Task: estimate the MACE-MPA-0 (machine-learned potential) result for ScZrZn6 (P-6m2).
Answer: volume 16.6 Å^3/atom

Task: estimate the DFT (r2SCAN) result for Ti$_{2}$CN (Pmmn).
Answer: volume 9.8 Å^3/atom

Q: What does hybrid DFT (HSE06) give for D03 triiron aluminide ((001) biaxial strain, ε = +2%)?
A: The volume is 12.6 Å^3/atom.

Task: estimate the DFT-LDA result for LiCd2GaS4 (I-42m) (+3% biaxial strain in the (001) plane).
Answer: volume 21.8 Å^3/atom

Q: What does DFT (r2SCAN) give for Cd$_{2}$Zn$_{3}$Se$_{3}$TeS (Cm)?
A: The volume is 25.3 Å^3/atom.

Task: estimate the DFT (r2SCAN) result for Ga4P3As (Pmm2).
Answer: volume 20.8 Å^3/atom

Task: estimate the GFN1-xTB (tight binding) result for Pb$_{6}$SnSe$_{7}$ (R$\bar{3}$m).
Answer: volume 25.4 Å^3/atom

Q: What does PET-MAD-S 1.6 (machine-learned potential) give for TiZrSn$_{2}$P$_{2}$ (P4mm)?
A: The volume is 19.9 Å^3/atom.